rhombohedral ZnMgSSe (space group R3m) (ε_biax = +3% in the (10-10) plane, all other strains zero) was studied in DFT-r2SCAN, where its elastic strain energy equals 17.27 meV per atom and its avg. in-plane stress (+ = tension) equals 3.803 GPa.
trigonal CdGaCsBr6 (space group P312) was studied in DFT-r2SCAN (remark: without LO-TO splitting), where its highest Γ-point phonon frequency equals 199 cm⁻¹.
Within DFT-HSE06, Mg5Au (space group P4/mmm) (on the lattice of Mg5Ni) is found to have a density of states within about 0.2 eV of the Fermi energy of 0.336 states/eV per atom.
Within rVV10, monoclinic InIBr2 (space group Cm) is found to have a polycrystalline shear modulus in the Voigt-Reuss-Hill approximation of 7.74 GPa, a Young's modulus (Voigt–Reuss–Hill average) of 19.76 GPa, a highest phonon frequency at q = 0 for the cell used in the calculation of 177.2 cm⁻¹ and a Poisson's ratio (Voigt–Reuss–Hill average) of 0.276.